Simulation summary

* CaAu$_4$Zn$_2$ [I4/mmm]: DFT-r2SCAN crystallographic density D$_x$ 12.46 g/cm³, signed distance to the hull of all other phases (positive above) -4 meV/atom, cohesive energy (E$_{coh}$) 3.17 eV per atom, D(E$_F$) 0.29 per eV per atom